| Formula | Symmetry | Case | Functional | Strain energy per atom [meV per atom] | σ_uniaxial (tensile > 0) [GPa] |
|---|---|---|---|---|---|
| Mg2CaP2 | P-3m1 | -3.6% uniaxial deformation along [0001], cell otherwise fixed | PET-OMat-S (machine-learned potential) | 8.607 | -3.536 |